Simulation summary

- amorphous InGaZnO4 with a low mass density of 5.24 g cm⁻³, Zn atom (neighbours O at 1.90, 1.98, 1.99 and 2.20 Å; nearest metal Zn at 3.06 Å; 2.6 Å from the defect) at interstitial H (charge +1; as a hydroxyl; nearest metals Zn at 2.6 Å, In at 2.6 Å, In at 2.7 Å, Zn at 2.9 Å and Zn at 3.1 Å): r2SCAN ΔSCF (remark: not checked against measurements; a learned potential made the glass; without the cell's charged background, about 0.2 eV higher per unit of positive charge) Zn 2p XPS binding energy shift vs. the mean over Zn atoms in the defect-free film 0.33 eV